tetragonal YNiZnSi<sub>2</sub> (100) (I-4m2, No. 119), t<sub>film</sub> = 3.9 Å by PBEsol+DMFT => maximum long-time d-shell magnetic moment in the paramagnetic phase 0.043 μ_B, max. instantaneous d moment 0.967 μ_B, quasiparticle mass enhancement factor m*/m<sub>b</sub> 1.091
cubic Mo<sub>4</sub>Cr<sub>3</sub>WMn<sub>4</sub>Al<sub>4</sub> (P-43m, No. 215) by PBEsol+DMFT => maximum long-time d-shell magnetic moment in the paramagnetic phase 1.121 μ_B, max. instantaneous d moment 2.268 μ_B, quasiparticle mass enhancement factor m*/m<sub>b</sub> 1.995
tetragonal V<sub>2</sub>Fe<sub>4</sub>Ni<sub>3</sub>Pt<sub>3</sub> (I4/mmm, No. 139) by PBEsol+DMFT => maximum long-time d-shell magnetic moment in the paramagnetic phase 2.280 μ_B, max. instantaneous d moment 2.616 μ_B
FeRhCu2 (I-4m2), (100) surface, 3.7 Å film by PBEsol+DMFT => maximum long-time d-shell magnetic moment in the paramagnetic phase 2.828 μ_B, max. instantaneous d moment 2.959 μ_B